compound; symmetry; case; theory; remark; result
ordered In0.5Ga0.5S; C2/c; -; PBEsol; -; "polycrystalline transverse sound velocity 1.562 km/s; Debye temperature from elastic constants 181.9 K"
Sc2Co3Ga intermetallic; R-3m; -0.5% strain applied along the [1-100] axis; PBEsol; without LO-TO splitting; ω_max(Γ) 352 cm⁻¹